Simulation summary

crystal, case, theory, sphere-integrated magnetic moment on the AlF fragment after 83.23 fs [μB], sphere-integrated magnetic moment on the AlF fragment after 106.87 fs [μB], sphere-integrated magnetic moment on the AlF fragment after 136.94 fs [μB], sphere-integrated magnetic moment on the AlF fragment after 190.98 fs [μB], sphere-integrated magnetic moment on the AlF fragment after 262.85 fs [μB]
clean Al(110) surface after addition of 8.9 F/nm², "recoil ejection of AlF from the surface, kick along the outward normal to the group AlF as a whole, which has 4 Al-F and 1 Al-Al bonds to the surface and whose Al lies 1.43 Å below the highest atom, 0.90 nm² cell at 0 K, one trajectory after a recoil of 11.63 eV", r²SCAN molecular dynamics, 0.22, 0.20, 0.14, 0.00, 0.00